Calculations on HfCl4 adsorbed on a full inhibitor layer of thiophene (bound by thiophene → C4H4S*; 2.7 per nm²), less one molecule per cell, on bare W(110) surface (1.48 nm² cell) with r2SCAN+rVV10 yield a closest approach of the molecule's Hf to any surface W atom of 2.97 Å, a z-position of the precursor Hf relative to the top heavy atom of the undisturbed layer of 0.3 Å and a net molecular charge in the adsorbed state (Bader partitioning) of -0.63 e.